Sr5InGa5 (P-6m2), neutral vacancy on the strontium sublattice (14-fold site), 33 atoms per supercell
functional: HSE06 hybrid DFT
near-Fermi-level density of states (DOS, window half-width ≈ 0.4 eV): 0.508 states/eV per atom

TaS2 (R-3m), sodium replacing tantalum, site fraction 1/8
functional: r2SCAN+D3(BJ)-ATM+SOC
near-Fermi-level density of states (DOS, window half-width ≈ 0.4 eV): 0.365 states/eV per atom

NbVIr6 (P-6m2)
functional: DFT (PBEsol)
near-Fermi-level density of states (DOS, window half-width ≈ 0.4 eV): 0.458 states/eV per atom
polycrystalline shear modulus in the Voigt-Reuss-Hill approximation: 205.7 GPa
aggregate Young's modulus Y (VRH): 515.7 GPa
highest zone-center phonon frequency of the computed cell: 232.2 cm-1
mixing energy relative to VIr3 and NbIr3 in the P63/mmc structure: 19.69 meV/atom
Poisson's ratio from the Hill-averaged bulk and shear moduli: 0.253

Ba3Ru2NiO9 (P-3m1), Re substituting for Ru, 1 in 4
functional: DFT (PBEsol)
remark: not the ground state; doubtful: the moment doesn't fit the electron count, so bands are partly filled on this k-mesh
near-Fermi-level density of states (DOS, window half-width ≈ 0.4 eV): 0.418 states/eV per atom
spin polarization near E_F: -38.61 %
net spin magnetic moment per cell: 10.74 Bohr magnetons
maximum spin magnetic moment on a single atom: 1.573 Bohr magnetons

Nb5V3C3N5 (P3m1), hafnium replacing niobium (site 1 of 5), 20% Hf doping
functional: r2SCAN+D3(BJ)-ATM
near-Fermi-level density of states (DOS, window half-width ≈ 0.4 eV): 0.543 states/eV per atom

AgCuIn2Bi2 (F222), neutral bismuth-on-silver antisite defect, 36 atoms per supercell
functional: rev-vdW-DF2
near-Fermi-level density of states (DOS, window half-width ≈ 0.4 eV): 0.381 states/eV per atom

Ba2Au (I41/amd), Zn substituting for Au, 1 in 8
functional: r2SCAN meta-GGA
near-Fermi-level density of states (DOS, window half-width ≈ 0.4 eV): 0.957 states/eV per atom

AuF2 (Cmce)
functional: r2SCAN+D3(BJ)
near-Fermi-level density of states (DOS, window half-width ≈ 0.4 eV): 0.380 states/eV per atom

V5Au (P2/m)
functional: HSE06 hybrid DFT
near-Fermi-level density of states (DOS, window half-width ≈ 0.4 eV): 0.629 states/eV per atom

YPd2Si2 (I4/mmm)
functional: DFT (PBEsol)
near-Fermi-level density of states (DOS, window half-width ≈ 0.4 eV): 0.506 states/eV per atom

In5N2As3 (Imm2), phosphorus replacing arsenic (site 1 of 2), site fraction 1/9
functional: DFT (PBEsol)
remark: doubtful: it relaxed to a cell whose proportions differ from the given one's by over 8%
near-Fermi-level density of states (DOS, window half-width ≈ 0.4 eV): 0.063 states/eV per atom

Sr8BiSb5 (I-4), neutral antimony-on-strontium antisite defect (site 1 of 2), 28 atoms per supercell
functional: HSE06 hybrid DFT
near-Fermi-level density of states (DOS, window half-width ≈ 0.4 eV): 0.471 states/eV per atom

Y5RuIn4 (P4/mmm), neutral In vacancy (12-fold site), 40-atom cell
functional: BEEF-vdW
near-Fermi-level density of states (DOS, window half-width ≈ 0.4 eV): 0.651 states/eV per atom

TiPdGe (P-62m), niobium replacing palladium, 16.7% Nb doping
functional: r2SCAN meta-GGA
near-Fermi-level density of states (DOS, window half-width ≈ 0.4 eV): 0.577 states/eV per atom

Mg2Sc6C (Fm-3m), neutral N interstitial, 36-atom cell
functional: TM
remark: doubtful: the average over energy may be far from the value at the Fermi level itself, and can even change the other way
near-Fermi-level density of states (DOS, window half-width ≈ 0.4 eV): 1.012 states/eV per atom

SrCa3Cu4 (P3m1), nickel replacing copper (site 2 of 4), site fraction 1/16
functional: HSE12
near-Fermi-level density of states (DOS, window half-width ≈ 0.4 eV): 0.471 states/eV per atom

HfNb2Ti3C6 (C2/m)
functional: DFT-LDA
near-Fermi-level density of states (DOS, window half-width ≈ 0.4 eV): 0.278 states/eV per atom

TiV2Cr (P4/mmm), neutral vanadium-on-chromium antisite defect, 32 atoms per supercell
functional: SOGGA11
near-Fermi-level density of states (DOS, window half-width ≈ 0.4 eV): 1.442 states/eV per atom

PtInF6 (C2/m), zinc replacing indium, site fraction 1/4
functional: rVV10
near-Fermi-level density of states (DOS, window half-width ≈ 0.4 eV): 0.373 states/eV per atom

Ta2CrB6 (P6/mmm), P substituting for B (site 1 of 2), 1 in 24
functional: DFT (PBEsol)
near-Fermi-level density of states (DOS, window half-width ≈ 0.4 eV): 0.411 states/eV per atom
spin polarization near E_F: 22.13 %
net spin magnetic moment per cell: 7.107 Bohr magnetons
maximum spin magnetic moment on a single atom: 1.693 Bohr magnetons

Au4GeSb3 (Pm-3m), indium replacing gold (next to 6 Sb), site fraction 1/16
functional: HISS
near-Fermi-level density of states (DOS, window half-width ≈ 0.4 eV): 0.342 states/eV per atom

NbFeNiGa (I-4m2)
functional: r2SCAN meta-GGA
near-Fermi-level density of states (DOS, window half-width ≈ 0.4 eV): 0.589 states/eV per atom

Pt7Cu (Fm-3m), cadmium replacing copper, site fraction 1/4
functional: OFR2
near-Fermi-level density of states (DOS, window half-width ≈ 0.4 eV): 1.137 states/eV per atom

Ni2Se3 (R-3c)
functional: r2SCAN meta-GGA
near-Fermi-level density of states (DOS, window half-width ≈ 0.4 eV): 0.568 states/eV per atom

MgNi2Cu3 (P6/mmm), lithium replacing magnesium, site fraction 1/6
functional: r2SCAN meta-GGA
near-Fermi-level density of states (DOS, window half-width ≈ 0.4 eV): 0.736 states/eV per atom

Ca2Cu4AlGe3 (P-4m2), neutral Ge vacancy (5-fold site), 30-atom cell
functional: r2SCAN+SOC
near-Fermi-level density of states (DOS, window half-width ≈ 0.4 eV): 0.382 states/eV per atom

Si6C5Ge (Pm)
functional: r2SCAN-L
near-Fermi-level density of states (DOS, window half-width ≈ 0.4 eV): 0.083 states/eV per atom

Ga3Al3N4As2 (P3m1), germanium replacing aluminum (next to 3 N), site fraction 1/9
functional: HSE06 hybrid DFT
near-Fermi-level density of states (DOS, window half-width ≈ 0.4 eV): 0.065 states/eV per atom

AlB2-type ScB2 (P6/mmm), Ga substituting for B, 1 in 16
functional: DFT-LDA
near-Fermi-level density of states (DOS, window half-width ≈ 0.4 eV): 0.321 states/eV per atom

Zr4Co7Ge6 (Im-3m), In substituting for Zr, 1 in 8
functional: DFT-LDA
near-Fermi-level density of states (DOS, window half-width ≈ 0.4 eV): 0.562 states/eV per atom

WMo3N2 (P-4m2), neutral nitrogen self-interstitial, 24 atoms per supercell
functional: SCAN+rVV10
near-Fermi-level density of states (DOS, window half-width ≈ 0.4 eV): 0.500 states/eV per atom

Hf3Co2PtGe3 (Amm2)
functional: r2SCAN meta-GGA
near-Fermi-level density of states (DOS, window half-width ≈ 0.4 eV): 0.595 states/eV per atom